Simulation summary

Co₃Ca₄C₅ (space group P1̄) / r²SCAN / magnetization M: 0.00 μB/atom
NpBaRb₂Te₄ (space group P2/m) / r²SCAN+rVV10 / average Bader volume of Rb: 31.1 Å3 / average Bader volume of Ba: 29.0 Å3 / average Bader volume of Np: 23.4 Å3 / average Bader volume of Te: 54.1 Å3
Zr₂HfB₆ (space group P6/mmm) / r²SCAN / size of the Zr NMR quadrupolar coupling CQ: 18.1 MHz / highest nuclear quadrupole resonance frequency of zirconium: 5.42 MHz / B-site Vzz: -0.09 ×10²¹ V/m² / electric field gradient asymmetry η at the boron nucleus: 0.91 / size of the B NMR quadrupolar coupling CQ: 0.089 MHz / highest nuclear quadrupole resonance frequency of boron: 0.050 MHz
C₅H₇N₃OS₂ (space group P1̄) / r²SCAN+rVV10 / E_f: -0.14 eV per atom